A fluorine–molybdenum defect pair (Fᵢ–Mo_In) in bixbyite indium(III) oxide (Ia3̄) (charge 0, spin 1, on the In site with 6 O at a mean 2.19 Å, about C1 symmetry, nucleus: Mo with 6 O at 1.96 to 2.17 Å and 1 F at 2.07 Å, part of the defect and with the most spin) was studied in DD-PBE0 on HSE06 geometries (remark: not checked against measurements), where its quadrupole coupling eQVzz/h of ⁹⁵Mo equals -5.78 MHz.